NaCuBr<sub>2</sub> [R-3m] / DFT-PBEsol / electron effective mass m* 0.24 m0